First-principles data

With r2SCAN with spin–orbit coupling + Boltzmann transport with a constant relaxation time, we obtain for Zr2Ga (space group I4/mcm) (r2SCAN structure) (remark: the same calculation in r2SCAN missed its lab check on Hall coefficients for a constant mean free path) an ordinary low-field Hall coefficient R_H for B ∥ a at 295 K (negative for electrons) of 1.07 ×10⁻¹⁰ m³/C, an ordinary weak-field Hall coefficient at 295 K with the field along the c axis (negative for electron-like carriers) of 4.04 ×10⁻¹⁰ m³/C and an orientationally averaged weak-field ordinary Hall coefficient at 295 K of 2.06 ×10⁻¹⁰ m³/C. Calculations on LuPt2Si2 (space group I4/mmm, no. 139) (crystal structure from r2SCAN) with PBEsol + Boltzmann transport with a constant relaxation time (remark: the same calculation in r2SCAN missed its lab check on Hall coefficients for a constant mean free path; a component's sign depends on the scattering that is assumed) yield an ordinary low-field Hall coefficient R_H for B ∥ a at 295 K (negative for electrons) of 1.84 ×10⁻¹⁰ m³/C, an ordinary weak-field Hall coefficient at 295 K with the field along the c axis (negative for electron-like carriers) of -0.562 ×10⁻¹⁰ m³/C and an orientationally averaged weak-field ordinary Hall coefficient at 295 K of 1.04 ×10⁻¹⁰ m³/C. With HSE06 + Boltzmann transport with a constant mean free path, we obtain for Lu3BC3 (space group Cmcm, no. 63) (r2SCAN-relaxed structure, a < b < c) (remark: the same calculation in r2SCAN missed its lab check) an ordinary low-field Hall coefficient R_H for B ∥ a at 295 K (negative for electrons) of -45.1 ×10⁻¹⁰ m³/C, an initial slope dρ_H/dB of the ordinary Hall resistivity for B ∥ b at 295 K (negative if electron-like) of -41.0 ×10⁻¹⁰ m³/C, an ordinary weak-field Hall coefficient at 295 K with the field along the c axis (negative for electron-like carriers) of 59.9 ×10⁻¹⁰ m³/C and an orientationally averaged weak-field ordinary Hall coefficient at 295 K of -8.75 ×10⁻¹⁰ m³/C. Calculations on CaCu4In (space group F-43m, no. 216) (crystal structure from r2SCAN) with r2SCAN + Boltzmann transport with a constant relaxation time (remark: this method missed its lab check on Hall coefficients for a constant mean free path; the mean Hall coefficient's sign depends on the scattering that is assumed) yield a low-field Hall coefficient R_0 at T = 295 K of -0.082 ×10⁻¹⁰ m³/C. With HSE06 + Boltzmann transport with a constant mean free path, we obtain for Nb3Si2 (space group P4/mbm, no. 127) (crystal structure from r2SCAN) (remark: the same calculation in r2SCAN missed its lab check) an ordinary low-field Hall coefficient R_H for B ∥ a at 295 K (negative for electrons) of -1.21 ×10⁻¹⁰ m³/C, an ordinary weak-field Hall coefficient at 295 K with the field along the c axis (negative for electron-like carriers) of -4.18 ×10⁻¹⁰ m³/C and an orientationally averaged weak-field ordinary Hall coefficient at 295 K of -2.20 ×10⁻¹⁰ m³/C. With HSE06 + Boltzmann transport with a constant relaxation time, we obtain for FeB-type YPt (space group Pnma, no. 62) (r²SCAN geometry, b < c < a setting) (remark: the same calculation in r2SCAN missed its lab check on Hall coefficients for a constant mean free path; a component's sign depends on the scattering that is assumed) an ordinary low-field Hall coefficient R_H for B ∥ a at 295 K (negative for electrons) of 1.82 ×10⁻¹⁰ m³/C, an initial slope dρ_H/dB of the ordinary Hall resistivity for B ∥ b at 295 K (negative if electron-like) of -0.461 ×10⁻¹⁰ m³/C, an ordinary weak-field Hall coefficient at 295 K with the field along the c axis (negative for electron-like carriers) of 1.14 ×10⁻¹⁰ m³/C and an orientationally averaged weak-field ordinary Hall coefficient at 295 K of 0.833 ×10⁻¹⁰ m³/C. With HSE06 + Boltzmann transport with a constant relaxation time, we obtain for Ni5Sb2 (space group C2/m, no. 12) (r²SCAN geometry, b < c < a setting) (remark: the same calculation in r2SCAN missed its lab check on Hall coefficients for a constant mean free path; the mean Hall coefficient's sign depends on the scattering that is assumed) an orientationally averaged weak-field ordinary Hall coefficient at 295 K of 0.175 ×10⁻¹⁰ m³/C. With PBEsol + Boltzmann transport with a constant mean free path, we obtain for BaMg4Si3 (space group P4/mmm, no. 123) (crystal structure from r2SCAN) (remark: the same calculation in r2SCAN missed its lab check) an ordinary low-field Hall coefficient R_H for B ∥ a at 295 K (negative for electrons) of 36.2 ×10⁻¹⁰ m³/C, an ordinary weak-field Hall coefficient at 295 K with the field along the c axis (negative for electron-like carriers) of 6.33 ×10⁻¹⁰ m³/C and an orientationally averaged weak-field ordinary Hall coefficient at 295 K of 26.2 ×10⁻¹⁰ m³/C.